DFT results

| Compound | Space group | Method | Result |
|---|---|---|---|
| BiSb | Imm2 | r2SCAN+rVV10 | CIELAB lightness L* 92; CIELAB a* (+ red, − green) -1; CIELAB yellow-blue coordinate b* -1; CIELAB chroma 1 |
| SnLa4GeO | Cmcm, no. 63 | r²SCAN | ⟨V_Bader⟩(La) 25.6 Å³; ⟨V_Bader⟩(Sn) 45.4 Å³; ⟨V_Bader⟩(Ge) 40.1 Å³; ⟨V_Bader⟩(O) 13.0 Å³ |
| Ba2AlH7 | C2/c | r²SCAN | bandgap (r2SCAN, SOC not included) 3.47 eV |
| TcAg2Cl6 | R-3, no. 148 | r2SCAN+rVV10 | me* (∥ ab) 3.0 m_e; effective electron mass in the c direction 2.6 m_e |
| IrTi6Sb | Pm-3, no. 200 | r²SCAN | B0 144 GPa |
| Pd3CaSi2 | Imma, no. 74 | r²SCAN | second-order elastic constant C44 51.7 GPa; second-order elastic constant C55 62.8 GPa; second-order elastic constant C66 53.1 GPa |
| ZnSr4Si3 | Pmm2, no. 25 | r²SCAN | density of states at the Fermi energy 0.34 per eV per atom |
| Ca2AtCl3 | C2/m, no. 12 | r2SCAN+rVV10 | ⟨V_Bader⟩(Ca) 13.7 Å³; ⟨V_Bader⟩(At) 54.7 Å³; ⟨V_Bader⟩(Cl) 35.7 Å³ |